Calculated properties

r2SCAN+rVV10 on rev-vdW-DF2 geometries gives an ordered monolayer of the silanetriol C10H7F17O3Si (O-H* + R-Si(OH)3 → O-Si(OH)2R* + H2O, R = 1H,1H,2H,2H-perfluorodecyl) on monoclinic ZrO₂(-111) hydroxylated to 4.5 bridging OH nm⁻² (2.25 molecules per nm², 1 per cell) (remark: not checked against measurements; the silanes aren't cross-linked; protons moved, so the layer isn't quite the equation's product; includes a rearrangement of the surface) a ΔE_rxn per molecule (vs uncoated surface + gas, negative if favourable) of -2.43 eV. BEEF-vdW on rev-vdW-DF2 geometries predicts that an ordered monolayer of the amine C12H27N (R-NH2 → RNH2*, R = dodecyl) on clean AlN(10-10) surface (2.59 molecules per nm², 2 per cell) (remark: not checked against measurements; protons moved, so the layer isn't quite the equation's product) has a ΔE_rxn per molecule (vs uncoated surface + gas, negative if favourable) of -3.09 eV. r2SCAN+rVV10 on rev-vdW-DF2 geometries predicts that an ordered monolayer of the phosphonic acid C11H23O3P (R-PO(OH)2 → RPO3H* + H*, R = undec-10-enyl, H* on a surface anion) on bare monoclinic HfO₂(001) substrate (2.53 molecules per nm², 2 per cell) (remark: not checked against measurements; the surface may rebuild to a lower form; protons moved, so the layer isn't quite the equation's product; includes a rearrangement of the surface) has a ΔE_rxn per molecule (vs uncoated surface + gas, negative if favourable) of -4.99 eV. BEEF-vdW on rev-vdW-DF2 geometries predicts that an ordered monolayer of the amine C4H11N (R-NH2 → RNH2*, R = butyl) on clean NiAl(110) surface (3.46 molecules per nm², 2 per cell) (remark: not checked against measurements) has a ΔE_rxn per molecule (vs uncoated surface + gas, negative if favourable) of -0.78 eV and a surface work function prior to functionalisation of 4.91 eV. BEEF-vdW on rev-vdW-DF2 geometries gives an ordered monolayer of the thiol C11H22S (R-SH → RS* + ½ H2, R = undec-10-enyl) on clean Ni(111) (4.81 molecules per nm², 1 per cell) (remark: not checked against measurements) a ΔE_rxn per molecule (vs uncoated surface + gas, negative if favourable) of -1.75 eV and a surface work function prior to functionalisation of 5.28 eV. rev-vdW-DF2 gives an ordered monolayer of the carboxylic acid C13H26O2 (R-COOH → RCOO* + ½ H2, R = dodecyl) on clean W(110) (4.72 molecules per nm², 1 per cell) (remark: not checked against measurements; a carboxylate has bent over, and binds through its carbon too) a ΔE_rxn per molecule (vs uncoated surface + gas, negative if favourable) of -3.16 eV and a reaction energy per unit area relative to the uncoated surface and gas-phase molecules (negative = favorable) of -14.9 eV/nm². optB88-vdW on rev-vdW-DF2 geometries gives an ordered monolayer of the thiol C2H6S (R-SH → RS* + H*, R = ethyl, H* on a surface anion) on bare rutile TiO2(110) (2.61 molecules per nm², 1 per cell) (remark: not checked against measurements; sensitive to the slab's thickness; protons moved, so the layer isn't quite the equation's product) a ΔE_rxn per molecule (vs uncoated surface + gas, negative if favourable) of -1.19 eV. optB88-vdW on rev-vdW-DF2 geometries gives an ordered monolayer of the sulfonic acid C8H18O3S (R-SO3H → RSO3* + ½ H2, R = octyl) on clean Al(111) (3.63 molecules per nm², 1 per cell) (remark: not checked against measurements; a thicker slab binds a little more weakly) a ΔE_rxn per molecule (vs uncoated surface + gas, negative if favourable) of -3.16 eV. optB88-vdW on rev-vdW-DF2 geometries gives an ordered monolayer of the thiol C12H10S (R-SH → RS* + ½ H2, R = biphenyl-4-yl) on clean RuAl(110) surface (3.99 molecules per nm², 2 per cell) (remark: not checked against measurements; r2SCAN+rVV10's magnetism here may be an artefact) a ΔE_rxn per molecule (vs uncoated surface + gas, negative if favourable) of -2.90 eV. optB88-vdW on rev-vdW-DF2 geometries gives an ordered monolayer of the carboxylic acid C7H5F9O2 (R-COOH → RCOO* + ½ H2, R = 1H,1H,2H,2H-perfluorohexyl) on bare Ir(111) (2.24 molecules per nm², 1 per cell) (remark: not checked against measurements; a thicker slab probably binds a little more strongly) a ΔE_rxn per molecule (vs uncoated surface + gas, negative if favourable) of -1.38 eV. BEEF-vdW on rev-vdW-DF2 geometries gives an ordered monolayer of the phosphonic acid C12H27O3P (R-PO(OH)2 → RPO3H* + H*, R = dodecyl, H* on a surface anion) on bare tetragonal SrTiO3(001), SrO-ended (2.2 molecules per nm², 2 per cell) (remark: not checked against measurements; protons moved, so the layer isn't quite the equation's product; includes a rearrangement of the surface) a ΔE_rxn per molecule (vs uncoated surface + gas, negative if favourable) of -3.94 eV.